Computed values

| Formula | Space group | Theory | Result |
|---|---|---|---|
| Na2VF6 | C2/m, #12 | r2SCAN+U | hole effective mass at 21° from the normal to the ab plane 8.0 m0; hole mass 20° off [10−1] 12 m0 |
| Sm3InS6 | Pnnm, #58 | r²SCAN | hole effective mass along the b axis 0.99 m0; hole mass parallel to the c-axis 2.2 m0; hole mass along the a-axis 2.5 m0 |
| Mn(OH)Br | C2/m | r2SCAN+U+rVV10 | hole mass 26° off [101] 4.9 m0; hole effective mass along the b axis 6.0 m0; hole mass 11° off [10−1] 12 m0 |
| LaAc(AsO4)2 | I-4m2, #119 | r²SCAN | hole eff. mass (ab plane) 1.7 m0; hole mass parallel to the c-axis 5.1 m0 |
| Na3LiMo2O8·6H2O | R3c | r²SCAN | hole eff. mass (ab plane) 35 m0; hole mass parallel to the c-axis 46 m0 |
| Cs2TaClF6 | C2/m | r²SCAN | hole effective mass at 3° from the a axis 27 m0; hole effective mass along the b axis 30 m0 |
| C4H7BF2N2O2 | P21/c | r2SCAN+rVV10 | hole effective mass at 3° from the a axis 9.4 m0; hole effective mass at 3° from the normal to the ab plane 37 m0 |
| Ba5In4Sb6 | Pmmn | r2SCAN+rVV10 | hole mass parallel to the c-axis 0.41 m0; hole effective mass along the b axis 0.52 m0; hole mass along the a-axis 0.63 m0 |